Simulation summary

With MACE-MPA-0+D3(BJ) (machine-learned potential), we obtain for trigonal Cd<sub>2</sub>Al<sub>2</sub>Te<sub>5</sub> in P-3m1 a single-crystal elastic constant C44 of 6.19 GPa and a VRH Poisson's ratio of 0.364.